Computed values

Formula, Space group, System, Functional, Remark, Specific surface energy [J/m²]
Heusler HfNi2Al, Fm-3m, "(110) surface, 8.5 Å film", HSE12s+SOC, doubtful: it includes the strain energy of another functional's geometry, 1.8
BiInO3, Pna21, "(100) surface, 8.9 Å film", MACE-MPA-0 (machine-learned potential), -, 0.7
MnIr3, "Pm-3m, cubic", "(111)-oriented surface, slab thickness = 4.4 Å", r²SCAN+SOC, -, 2.1
Co5Pd3, "P3m1, trigonal", "(11-20)-oriented surface, slab thickness = 6.5 Å", MACE-MPA-0 (machine-learned potential), -, 1.8
La3Pt4Ge2, "C2/m, monoclinic", "(110)-oriented surface, slab thickness = 8.0 Å", BLYP, doubtful: it includes the strain energy of another functional's geometry, 0.9
Ta5W4, "I4/mmm, tetragonal", "(110)-oriented surface, slab thickness = 20.5 Å", HSE, doubtful: it includes the strain energy of another functional's geometry, 3.0
Ba2IrAuGe, "P4/nmm, tetragonal", "(110)-oriented surface, slab thickness = 6.5 Å", GGA-PBEsol, -, 0.6
FePtCu2, "P4mm, tetragonal", "(110)-oriented surface, slab thickness = 7.6 Å", GGA-PBEsol, -, 2.1